Computed values

HSE06 gives the (101) surface of Cu2BeI4 in I-42m (15.8 Å film) a calculated smallest valence-to-conduction band gap at the same k-point of 3.868 eV. N12 predicts that the (110) surface of HfRb4Te4 in I-42m (20.9 Å film) has a calculated smallest valence-to-conduction band gap at the same k-point of 2.225 eV. evGW0@r2SCAN predicts that a 2D form of Ge2Bi2Se5 in P-3m1 (1 layer) has a calculated smallest valence-to-conduction band gap at the same k-point of 1.077 eV. r²SCAN gives a (001)-oriented slab of PbF3 (about 9 Å thick) a calculated smallest valence-to-conduction band gap at the same k-point of 3.646 eV. HSEsol predicts that Sn4GeTe5 in I4 has a calculated smallest valence-to-conduction band gap at the same k-point of 0.720 eV. r²SCAN gives the (010) surface of Ba2SiO2S2 in P21/m (15.1 Å film) a calculated smallest valence-to-conduction band gap at the same k-point of 3.717 eV. vdW-DF3-opt2 predicts that the (100) surface of RbLiBr2 in Immm (8.5 Å film) has a calculated smallest valence-to-conduction band gap at the same k-point of 3.742 eV. HSE06 gives the (100) surface of Hg2CdSeTe2 in Imm2 (4.5 Å film) a calculated smallest valence-to-conduction band gap at the same k-point of 1.827 eV. BEEF-vdW predicts that the (010) surface of SrLaAgSTe2 in Cmcm (7.2 Å film) has a calculated smallest valence-to-conduction band gap at the same k-point of 1.013 eV. PBEsol predicts that the (100) surface of Hg2CdSTe2 in Imm2 (4.5 Å film) has a calculated smallest valence-to-conduction band gap at the same k-point of 0.931 eV. mBEEF predicts that the (11-20) surface of Zn2CdSTe2 in P3m1 (6.4 Å film) has a calculated smallest valence-to-conduction band gap at the same k-point of 2.120 eV. HSE06 gives the (0001) surface of Bi2Se3 in R-3c (13.0 Å film) a calculated smallest valence-to-conduction band gap at the same k-point of 1.550 eV. As measured, bulk Bi2Se3 (rhombohedral, R-3m) has a band gap of 0.3 eV (single crystal).